Simulation summary

[r²SCAN+U] Na2Ni2B12O21 (C2/c): number of 3d electrons per nickel atom in filled states = 8.2, centre of gravity of the occupied Ni 3d states with respect to the top of the valence band = -2.30 eV, number of 2p electrons per boron atom in filled states = 1.1, centre of gravity of the occupied B 2p states with respect to the top of the valence band = -5.60 eV, number of 2p electrons per oxygen atom in filled states = 4.9, centre of gravity of the occupied O 2p states with respect to the top of the valence band = -3.72 eV
[r2SCAN] orthorhombic NbV14W (Cmmm): bulk modulus B = 158 GPa
[r2SCAN] orthorhombic Mg2Pt (Pnma): ħω_p (intraband, unscreened) = 6.19 eV, minimum Drude plasma frequency over polarization directions = 5.82 eV, position of the lowest plasmon resonance = 8.72 eV, localised surface plasmon Q factor (−ε1/ε2) for 633 nm light = 1.1, solar energy absorption of an opaque layer = 27 %, luminous transmittance T_lum for a 10 nm thin film = 31 %
[r2SCAN] trigonal Ca3Al3SbSi2O14 (P321): Si-site Vzz = -2.57 ×10²¹ V/m², Si quadrupolar asymmetry parameter ηQ = 0.00
[r²SCAN+rVV10 shifted to the HSE06 gap] monoclinic Hg2Cr2O8·H2O (C2/c): b-axis refractive index at 589 nm = 2.22, refractive index at 589 nm at 7° to the c axis = 2.22, n(589 nm) nearly ⊥ bc = 2.34
[r2SCAN] CaRu2Sb2 (I4/mmm): absorption cross section per unit volume of a small sphere in water from 400 to 700 nm = 18 μm²/μm³, absorption cross section per unit volume of a small sphere in water from 700 to 1350 nm = 6.7 μm²/μm³
[r2SCAN] orthorhombic NaCuMnSe2S (Cmcm): mean Bader effective charge QB of Na = 0.87 e, mean Bader effective charge QB of Cu = 0.48 e, mean Bader effective charge QB of Mn = 1.22 e, mean Bader effective charge QB of Se = -0.81 e, mean Bader effective charge QB of S = -0.94 e
[r2SCAN] rocksalt zirconium mononitride: number of 4d electrons per zirconium atom in filled states = 2.4, DOS-weighted average of E − EF over occupied Zr 4d states = -4.29 eV, number of 2p electrons per nitrogen atom in filled states = 4.1, DOS-weighted average of E − EF over occupied N 2p states = -5.35 eV
[r2SCAN] monoclinic Hf2NiAs (P21/m): mean Bader effective charge QB of Hf = 1.52 e, mean Bader effective charge QB of Ni = -1.47 e, mean Bader effective charge QB of As = -1.56 e
[r2SCAN] tetragonal YIr2GeSi (P4/nmm): ρλ along the worst axis = 56.4 ×10⁻¹⁶ Ω m²
[r²SCAN+rVV10] rhombohedral La2PtTe (R-3m): Drude plasma energy ħΩ_p = 2.37 eV, √⟨v_F²⟩ = 4.05 ×10⁵ m/s, bulk resistivity × electron mean free path = 37.5 ×10⁻¹⁶ Ω m², ħω_p,min = 1.67 eV, maximum plasma frequency = 2.65 eV, product of resistivity and electron mean free path along the most favourable axis = 30.8 ×10⁻¹⁶ Ω m²
[r2SCAN] tetragonal TiV4Mo5 (P4/mmm): ε2 at 0.5 eV excluding the intraband (Drude) term = 80, ε2 at 0.75 eV excluding the intraband (Drude) term = 40, ε2 at 1 eV excluding the intraband (Drude) term = 27, ε2 at 1.25 eV excluding the intraband (Drude) term = 28, ε2 at 1.5 eV excluding the intraband (Drude) term = 29, ε2 at 2 eV excluding the intraband (Drude) term = 27
[r2SCAN] monoclinic Sr2InSbO6 (C2/m): volume = 13.4 Å³ per atom
[r2SCAN] triclinic MnNi2Ir6 (P-1): formation energy = -0.08 eV atom⁻¹
[r2SCAN] BaAg6Ge2 (P4/mmm): volume = 20.6 Å³ per atom
[r²SCAN+U] orthorhombic ZnNpO4 (Cmmm): volume = 12.3 Å³ per atom